Compound; Symmetry; Method; Result
Cs6V3Br14; P3; r2SCAN+U+rVV10; magnetisation 0.090 T
CrNiRuRh; Pmmm; r²SCAN; "magnetisation 0.044 T; spin polarisation at Fermi level -42 %"